Simulation summary

* monoclinic hafnia [P2$_{1}$/c], Zr–vacancy defect pair ($\mathrm{Zr_{Hf}}$–$\mathrm{V_{O}}$), charge -1, spin 1/2, on the O site with 4 Hf at a mean 2.20 Å, about C1 symmetry, nucleus: Hf with 7 O at 2.04 to 2.25 Å, 5.74 Å from the atom with the most spin: r2SCAN on HSE06 geometries (remark: hardly checked against measurements for such a metal; the orbital term is left out, and may be large; the isotropic part lacks core polarization) isotropic ¹⁷⁷Hf hyperfine coupling a 16.6 MHz, axial ¹⁷⁷Hf hyperfine coupling b (A∥ = a + 2b) -0.39 MHz